crystal  space group  functional  formation energy [eV/atom]
orthorhombic Sc2SnSb  Cmcm, no. 63  r2SCAN  -0.90